First-principles data

Crystal	Symmetry	Case	Method	Mean bond length at the Sn site for 8-fold coordination [Å]	Mean bond length at the Pb site for 8-fold coordination [Å]
monoclinic Pd₄SnPbGe₂	Pm, no. 6	1/1 SL	r2SCAN	2.884	2.927